Simulation summary

[rev-vdW-DF2] pristine Ta(110), band of the bend of CH bonded to two C and two Ta (mixed with the bend of CH bonded to two C and Ta; C-C stretch of CH bonded to two C and Ta; the 4th highest in wavenumber of 9 such; 2 modes per cell) at the reacting site after the step RuCp2 → Ru(C5H5)* + C5H5*, cell covering 1.2 square nanometres (remark: not checked against measurements; the product may have lower forms): infrared intensity (per cell, field normal to the surface) = 0.4 km/mol
[DFT-LDA] wurtzite-type AlN with zinc substituted on 12.5% and tungsten on 4.17% of the cation sites, zero pressure, one Al40Zn6W2N48 SQS (remark: the same calculation in HSE06 missed its lab check): calculated band gap (counting any defect levels) = 0.9 eV
[PBEsol on HSE06 geometries] c-elemental silicon, Cr interstitial defect neighboring a substitutional Au atom, charge +1, spin 1, about C3v symmetry, nucleus: Si with 4 Si at 2.34 to 2.41 Å and 1 Cr at 2.50 Å, 2.5 Å from the atom with the most spin, mean of 3 alike (remark: may be spin-contaminated; the isotropic part lacks core polarization): isotropic ²⁹Si hyperfine coupling a = 14.9 MHz, axial ²⁹Si hyperfine coupling b (A∥ = a + 2b) = 1.99 MHz
[r²SCAN] non-crystalline Ga2O3, Ga atom (bonded to 4 O; 2.94 Å from the defect) at an O vacancy holding two H (charge +2; as one H on metal and a hydroxyl; the missing O was bonded to 3 Ga; nearest metals Ga at 1.8 Å, Ga at 1.9 Å, Ga at 2.3 Å, Ga at 3.0 Å and Ga at 3.7 Å) (remark: such values missed their lab check; a learned potential made the glass): quadrupole coupling C_Q of ⁷¹Ga = -12.6 MHz, field-gradient asymmetry η = 0.80
[rev-vdW-DF2//r2SCAN+rVV10] Nb(110) slab, initially bare, with Br surface coverage of 13.0 atoms per square nanometre, reaction Br(g) → Br(surface), simulation cell with a 0.92 nm² cross-section parallel to the surface (remark: r2SCAN+rVV10 missed its lab check; a rebuilt layer, which a real surface needn't reach): mean reaction energy (from zero up to this coverage) = -3.40 eV
[HSE] monoclinic zirconium oxide, O vacancy neighboring a Sc dopant on a Zr site, most stable geometry for each charge state (remark: not checked against measurements): relaxation volume (charge +1, Fermi level at the valence band top) = -1.2 Å³, relaxation volume (charge +1, Fermi level at the conduction band bottom) = -1.8 Å³, slope of the formation energy with tensile biaxial strain in the (001) plane (charge +1, Fermi level at the valence band top) = 40 meV/%, slope of the formation energy with tensile strain under uniaxial stress along [100] (charge +1, Fermi level at the valence band top) = 20 meV/%
[r²SCAN] an In vacancy near the interface of Al2O3 on In-terminated InP(001), 1.2 Å into the InP from interface 1, the upper cation-terminated (001) face of InP against Al2O3, at a site bonded to 2 O + 2 P (remark: one site in one model; one charge is only metastable; the same calculation in HSE06 missed its lab check): transition level above valence band of InP (-1/-2) = 1.34 eV, transition level above valence band of InP (-1/-3) = 1.36 eV, transition level above valence band of InP (-2/-3) = 1.37 eV
[LAK on r2SCAN geometries] amorphous Ga-Zn-O with Ga:Zn = 1:5, O atom (bonded to 1 Ga and 3 Zn; 3.95 Å from the defect) at an O vacancy holding one H (charge +1; as H on metal; the missing O was bonded to 1 Ga and 3 Zn; nearest metals Ga at 1.8 Å, Zn at 2.1 Å, Zn at 2.6 Å, Zn at 2.8 Å and Ga at 3.2 Å) (remark: such values missed their lab check; a learned potential made the glass): quadrupole coupling C_Q of ¹⁷O = -2.25 MHz
[r2SCAN+rVV10//rev-vdW-DF2] SiF3CH3 on Si-terminated Mo5Si3(110) (remark: the same calculation in rev-vdW-DF2 missed its lab check on binding energies): harmonic free energy of adsorption at 10 Pa (200 °C) = 0.79 eV, harmonic free energy of adsorption at 10 Pa (300 °C) = 1.01 eV, harmonic free energy of adsorption at 10 Pa (400 °C) = 1.23 eV
[PBE0-D3(BJ)//ωB97X-D3(BJ)] gas-phase abstraction MoH2(EtCp)2 + CH3 → MoH2(cyclo[C(CHCH3)CHCHCHCH])(EtCp) + CH4 (remark: the same calculation in ωB97M-V missed its lab check on activation energies): activation enthalpy at 298 K (from separated reactants, doublet path) = 22.6 kJ/mol
[PBEsol on HSE06 geometries] wurtzite GaN (P63mc), Mn on Ga's site next to interstitial F, charge 0, spin 3/2, about Cs symmetry, nucleus: Ga with 4 N at 1.95 to 2.05 Å and 1 F at 2.04 Å, 3.15 Å from the atom with the most spin, mean of 2 alike: quadrupole coupling eQVzz/h of ⁶⁹Ga = 12.6 MHz, net spin on the atom (in its Voronoi cell) = 0.009 electrons
[r2SCAN on HSE06 geometries] cubic boron nitride, Co dopant on a B site, charge +1, spin 1/2, about Cs symmetry, nucleus: B with 4 N at 1.55 to 1.56 Å, 2.64 Å from the atom with the most spin, mean of 2 alike (remark: in a test radical the isotropic part was over 25% off the all-electron value): isotropic ¹¹B hyperfine coupling a = 5.88 MHz, axial ¹¹B hyperfine coupling b (A∥ = a + 2b) = 1.27 MHz
[RPBE//rev-vdW-DF2] Si(CH3)2(OC(CH3)(CHC(CH3)(O))) adsorbed on Pt(111) (remark: the same calculation in rev-vdW-DF2 missed its lab check): formation energy (against CH4(g), H2O(g), SiH4(g) and H2(g)) = 6.18 eV
[r2SCAN+rVV10] initially bare 4H-SiC(11-20), after adsorbing 7.5 Cl per nm², removal of one surface atom as CCl4(g), 1.07 nm² cell (remark: not checked against measurements; an upper bound): removal energy (at the easiest site found, with any ligands taken from the surface) = 9.27 eV
[harmonic transition-state theory on r2SCAN+rVV10//rev-vdW-DF2] Si2H6* → 2SiH3* step on Si-terminated NbSi2(10-12) + 9.1 Cl/nm², 1.53 nm² of surface per periodic cell (remark: the same calculation in rev-vdW-DF2 missed its lab check on clean surfaces' barriers; the layer has a lower arrangement that the search missed; the surface itself rearranges; counts from the reactant's rearranged layer; the top may be too high, as its layer is in a higher form than the reactant's; the search may have missed a lower arrangement of the layer; may include a further rebuilding of the surface; getting through the layer probably has a higher barrier; only an estimate, as no saddle converged): log10 of the reaction probability per collision from the gas (300 °C, if the layer doesn't block it) = -17.8
[r²SCAN] V_N near the Si3N4/Al0.25Ga0.75N interface on the polar faces of Al0.25Ga0.75N, d = 5.0 Å into a-Si3N4 from the metal-polar (0001) Al0.25Ga0.75N interface (#1), 3 Si nearest neighbours (remark: one site in one model; a metastable level in HSE06; the glass itself may hold the carrier; includes a wider rearrangement of the stack; the carrier is trapped on other atoms nearby; its rebonding leaves an atom further out short of a bond; the same calculation in HSE06 missed its lab check): transition level above valence band of Al0.25Ga0.75N (+3/+2) = 0.67 eV
[r²SCAN] amorphous Ga-Zn oxide (Ga:Zn = 1:1), Zn atom (bonded to 4 O; 3.49 Å from the defect) at an O vacancy holding one H (charge -1; as H on metal; the missing O was bonded to 2 Ga and 2 Zn; nearest metals Ga at 1.1 Å, Ga at 1.7 Å, Zn at 2.3 Å, Zn at 2.4 Å and Zn at 3.5 Å) (remark: such values missed their lab check; a learned potential made the glass; metals trap two of the electrons): quadrupole coupling C_Q of ⁶⁷Zn = 20.2 MHz, field-gradient asymmetry η = 0.59
[r²SCAN] nickel monosilicide (Pnma), Ir diffusion via vacancies, Ni sublattice, paired with V_Ni, lattice parameters b < a < c: Bader charge of Ir (in the lowest state) = -1.93 e, magnetic moment of Ir (in the lowest state) = 0 μB, relaxation volume (in the lowest state) = 1.6 Å³, shortest Ir-Si distance (in the lowest state) = 2.34 Å, shortest Ir-Ni distance (in the lowest state) = 2.66 Å
[B3LYP-D4/C-PCM] second transition state in the aqueous cleavage of the Si-O bond of Si(OH)3-OB(OH)3⁻ (a cluster model of borosilicate glass) by F⁻ with NH4⁺, 3 further explicit waters, etchant at 1 mol/L, its parts already together, associative path; at this point: H transfer: Si-O distance (bond to the leaving group) = 1.782 Å, magnitude of the imaginary frequency = 734 cm-1
[r²SCAN] rhombohedral lanthanum aluminum oxide (R-3c), Mg dopant on an Al site neighboring a Ca dopant on a La site, charge state 0: Bader charge of O (one atom 4.3 Å from the defect's centre) = -1.58 e, Bader charge of O (one atom 5.0 Å from the defect's centre) = -1.58 e
[r2SCAN with HSE06 band edges] tausonite (strontium titanium oxide), Er dopant on a Ti site (remark: the host's gap is unsure; the carriers probably lie mostly on the host's atoms; this method missed its lab check; 4f levels left out): transition level above valence band (+1/-1) = 0.46 eV, transition level below conduction band (+1/-1) = 2.87 eV
[HSE06 ΔSCF on r2SCAN geometries] amorphous In-Ga-Zn oxide (In:Ga:Zn = 2:1:3), O atom (neighbours Ga at 1.84 Å (which has 4 O), Zn at 2.03 Å (4 O), In at 2.17 Å (6 O), In at 2.20 Å (6 O)), defect-free, quenched sample 3 (remark: not checked against measurements; a learned potential made the glass): core-level O 1s binding-energy shift (relative to its element's mean in the defect-free film) = 0.07 eV
[r²SCAN] amorphous In-Zn-O with In:Zn = 1:3, O atom (bonded to 4 Zn at 1.89 to 2.02 Å), no defects, quench #6 (remark: such values missed their lab check; a learned potential made the glass): quadrupole coupling C_Q of ¹⁷O = -2.61 MHz, field-gradient asymmetry η = 0.36
[harmonic transition-state theory on RPBE//rev-vdW-DF2] the reaction CH3NCH2* → CH3NCH* + H* on Co/Si-terminated CoSi2(110): log10 of the forward rate constant in s⁻¹ (200 °C) = 7.0, log10 of the forward rate constant in s⁻¹ (300 °C) = 8.0, log10 of the forward rate constant in s⁻¹ (400 °C) = 8.8, log10 of the backward rate constant in s⁻¹ (300 °C, per site at unit coverages) = 9.2, log10 of the reaction probability per collision from the gas (300 °C) = -0.4
[GGA-PBEsol] amorphous InGaZnO4 with 6.9 OH per nm², band of the O-H stretch of hydrogen-bonded OH bonded to Ga and In (one mode per cell) at the reacting site before the step O-H* + O-MoO2Cl* → (O)2MoO2* + HCl (earlier: MoO2Cl2 binds at O-H and loses Cl as HCl), 1.2 nm² cell (remark: one small patch, and a learned potential made the glass): mean length of the stretching bonds = 1.003 Å
[rev-vdW-DF2] the reaction Ru(PhEt)(chd)* → Ru(cyclo[C(CH2CH2)CHCHCHCHCH])(chd)* + H* on Ru(10-15) precovered with 5.9 NH per nm², 1.69 nm² cell, PhEt: ethylbenzene, chd: 1,3-cyclohexadiene (remark: this method missed its lab check on clean surfaces' barriers; the layer rearranges into a higher form than its reference, and a lower one may exist; the search may have missed a lower arrangement of the layer): energy of the transition state relative to the gas-phase reactant = -2.01 eV, energy of the transition state less that on the clean surface, both relative to the gas = 3.02 eV
[r²SCAN] Cl on the Si site at the tetragonal MoSi2(110)/TiN(001) coincidence interface, area per solute 1.06 nm², supercell with 6:12 surface cells, rotation angle 1.7°, in-plane strains in TiN of 2.7% and -3.8% (remark: not checked against measurements; an idealized interface, with no sites tried inside the TiN): free-surface segregation energy from a substitutional site in bulk MoSi2 (negative if bound) (solute on the TiN fracture surface) = -5.35 eV
[LAK on r2SCAN geometries] amorphous In-Ga-O with In:Ga = 1:5, O atom (bonded to 1 In and 2 Ga; 3.61 Å from the defect) at an O vacancy with two H 3.9 and 4.1 Å away (charge 0; as two H on metals; the missing O was bonded to 3 Ga; the metals nearest to the vacant site are Ga at 2.1 Å, Ga at 2.1 Å, Ga at 2.8 Å, Ga at 2.9 Å and Ga at 2.9 Å) (remark: such values missed their lab check; a learned potential made the glass; includes a lasting rearrangement of the glass): quadrupole coupling C_Q of ¹⁷O = 4.61 MHz
[r²SCAN] missing nitrogen atom with 2 added fluorine atoms near the GaN(1-100)/SiO2 interface, in the GaN, 0.5 Å away from interface 1 (remark: one site in one model; includes a wider rearrangement of the stack; not checked against measurements): binding energy (positive if bound) relative to 2 separate atoms of interstitial F 5.2 Å into the GaN (Fermi level at mid-gap of GaN) = 8.32 eV
[PBE0-D3(BJ)/SMD//B3LYP-D4] combined attack of HF and H3O⁺ on a GeH(SiH3)2-SiH3 cluster representing SiGe with Ge–Si bond rupture in aqueous medium, dissociative (D) path, 3 added explicit waters, 1 M preassembled etchant (remark: this method missed its lab check): Gibbs energy of the reactant complex relative to the separated reactants (25 °C) = 29.3 kJ/mol, Gibbs energy of the first transition state relative to the separated reactants (Ge-Si breaks and 2 H transfers, 25 °C) = 187.2 kJ/mol, Gibbs energy of the intermediate relative to the separated reactants (with the bond broken and nothing in its place, 25 °C) = 156.4 kJ/mol, Gibbs energy of the second transition state relative to the separated reactants (Ge-F forms, 25 °C) = 164.8 kJ/mol, Gibbs energy of the product complex relative to the separated reactants (25 °C) = 45.7 kJ/mol
[HSE06 ΔSCF on r2SCAN+rVV10 geometries] clean (110)-oriented In0.5Ga0.5As surface, surface Ga atom (bonded to 2 As, and to O of the adsorbate; 0.8 Å below the adsorbate-free surface's top heavy atom) beside adsorbed atomic O, coverage 0.69 × 10¹⁴ cm⁻² (remark: its lab check passed, but had no case like this; the alloy is an ordered stand-in; a bond of the surface opens): core-level Ga 2p3/2 binding-energy shift (relative to the substrate's own line) = 0.31 eV
[r2SCAN on r2SCAN+rVV10 geometries] glassy Nb2O5, reaction Nb-O + NH3 → Nb-NH2 + H-O of one molecule with one Nb-O bond, search over bonds of this kind, lowest result (remark: the same calculation in r2SCAN+rVV10 missed its lab check on reaction energies; a learned potential made the glass; the search is unsure in glasses with a metal): reaction energy (from the free gas and the empty glass, negative if favourable) = -0.89 eV